RPBE at r2SCAN's lattice predicts that a nearest-neighbor Vac_{Ga}–H_{i} pair in hexagonal GaN (Cs geometry, charge q = -2) has a bond length H-N (at the defect) of 1.038 Å and a distance H···N (to the nearest acceptor that the defect's H faces) of 2.458 Å.